DFT results

When Zr4IrRh3As4 (P-43m) is calculated with r²SCANh, the calculated electronic band gap is 1.83 eV.
When K$_{3}$Mg$_{2}$F$_{7}$ (#139) (under biaxial strain of -2% in the (001) plane) is calculated with HSE, the calculated electronic band gap is 9.22 eV.
When Zr$_{2}$Ti$_{2}$Ru$_{3}$N$_{7}$ (#160) (under biaxial strain of -1.5% in the (0001) plane) is calculated with HSE, the calculated electronic band gap is 0.00 eV.
When BaLiBi (#194) (+5.4% [0001]/[1$\bar{1}$00] shear strain) is calculated with GW (G0W0@HSE06), the calculated electronic band gap is 1.29 eV.
When Ga$_{2}$AlN$_{2}$P (#156) (under an applied pressure of 15 GPa) is calculated with GGA-PBEsol, the calculated electronic band gap is 0.00 eV.
When CaMgRh$_{2}$Si$_{2}$ (#164) is calculated with mBEEF, the calculated electronic band gap is 0.00 eV.
We ran MS-PBEl on Mn$_{4}$Fe$_{4}$Pt (#139) and found that its calculated electronic band gap is 0.00 eV.
When Cs2CdClI3 (Immm) is calculated with mBJ, the calculated electronic band gap is 3.02 eV.
We ran revTPSS on Sr$_{2}$LaTaO$_{6}$ (#12) (under biaxial strain of -1% in the (001) plane) and found that its calculated electronic band gap is 3.69 eV.
We ran HSE on K$_{2}$PbCl$_{4}$ (potassium tetrachloroplumbate(II)) (#12) (in the unit cell of Rb$_{2}$PbCl$_{4}$) and found that its calculated electronic band gap is 4.23 eV.
When SrAuSi$_{2}$ (#63) (in the unit cell of SrPdSi$_{2}$) is calculated with LDA, the calculated electronic band gap is 0.00 eV.
When PO2 (I41/amd) is calculated with LDA, the calculated electronic band gap is 0.00 eV.
We ran HSE06+D3 on C$_{6}$H$_{17}$BiN$_{2}$O$_{5}$ (#2) and found that its calculated electronic band gap is 2.78 eV.
When C7H11NO5 (P-1) (+1% uniaxial strain along [010]) is calculated with RS-DDH, the calculated electronic band gap is 5.54 eV.
We ran HSE12 on CuAl$_{2}$PS$_{2}$ (#119) and found that its calculated electronic band gap is 2.67 eV.
When Sr$_{4}$Sb$_{2}$Se (#139) is calculated with HSEsol, the calculated electronic band gap is 1.16 eV.
We ran HISS on MnCoP$_{2}$ (#123) (under an applied pressure of 6 GPa) and found that its calculated electronic band gap is 0.00 eV.
When ZnCu2Al3 (P4/mmm) is calculated with optB88-vdW, the calculated electronic band gap is 0.00 eV.
When YPdGa (P-62m) is calculated with GGA-PBEsol, the calculated electronic band gap is 0.00 eV.
When VNO2F6 (Cmmm) is calculated with HSE06+D3, the calculated electronic band gap is 5.12 eV.
When RuAgF$_{6}$ (#163) (under an applied pressure of 20 GPa) is calculated with B1WC, the calculated electronic band gap is 1.54 eV.
We ran HSE06+D3 on ZrTiSnS6 (R3) and found that its calculated electronic band gap is 1.30 eV.
When YReNi4 (F-43m) is calculated with BEEF-vdW, the calculated electronic band gap is 0.00 eV.
We ran HSE on ZrV$_{2}$Se$_{4}$Te$_{2}$ (#156) (FM ordering) and found that its calculated electronic band gap is 0.00 eV.
When Ag2ClI (P3m1) (+1.5% uniaxial strain along [11-20]) is calculated with HSE, the calculated electronic band gap is 1.65 eV.
When CdHfF$_{6}$ (#123) (under biaxial strain of -1.5% in the (001) plane) is calculated with TPSS, the calculated electronic band gap is 0.00 eV.
We ran HSE on AgCuZnSnTe$_{4}$ (#40) and found that its calculated electronic band gap is 0.00 eV.
When VNbO$_{5}$ (#129) (uniaxially strained by +1.5% along [100]) is calculated with HSE06+D3(BJ), the calculated electronic band gap is 2.74 eV.
When YbAg$_{2}$ (#227) is calculated with GGA-PBEsol (remark: 4f levels left out), the calculated electronic band gap is 0.00 eV.
We ran N12-SX on 1T-SnSe2 (P-3m1) and found that its calculated electronic band gap is 1.42 eV. Experiment gives SnSe2 (P-3m1) a band gap of 1.0 eV.
When Ti$_{5}$Nb$_{4}$Al (#123) is calculated with HSE12 (remark: doubtful: it relaxed to a cell whose proportions differ from the given one's by over 8%), the calculated electronic band gap is 0.00 eV.
We ran vdW-DF-C09 on CsSbN$_{2}$ (#227) and found that its calculated electronic band gap is 0.00 eV.